Computed values

Mg2ScPd3 (P4/mmm); HSE06; DOS within ~0.2 eV of EF 0.344 states/eV per atom
CsSrSb2As2 (Pm); r2SCAN; DOS within ~0.2 eV of EF 0.337 states/eV per atom
BaCaZnAu2 (I-4m2); r2SCAN; DOS within ~0.2 eV of EF 0.581 states/eV per atom; direction-averaged ωp 3.856 eV; basal-plane Drude plasma energy ħω_p 3.747 eV; Drude plasma frequency for light polarized along c 4.063 eV; direction-averaged resistivity scaling figure of merit (ρ0λ) 17.87 10⁻¹⁶ Ω m²; ab-plane ρ × λ 18.71 10⁻¹⁶ Ω m²
TiNbRu3Ga (Amm2); r2SCAN+D3(BJ)-ATM; DOS within ~0.2 eV of EF 0.169 states/eV per atom
CdCuSb2 (Amm2), on the lattice of AuCuSb2; MS-PBEl; DOS within ~0.2 eV of EF 0.312 states/eV per atom; mean Fermi speed 10.84 10⁵ m/s
RuRh3 (P-6m2); r2SCAN; DOS within ~0.2 eV of EF 1.313 states/eV per atom; mean Fermi speed 4.152 10⁵ m/s
MgYCu2 (Fm-3m), on the lattice of MgScCu2; HSE06; DOS within ~0.2 eV of EF 0.615 states/eV per atom; mean Fermi speed 6.419 10⁵ m/s
Ge5Si2C (P3m1), +1.5% uniaxial strain along [11-20]; SCAN; DOS within ~0.2 eV of EF 0.065 states/eV per atom